1. rutile (TiO<sub>2</sub>): GW (G₀W₀@LDA) computed direct band gap 3.164 eV; vs experiment: smallest direct gap = 3.2 eV (rutile)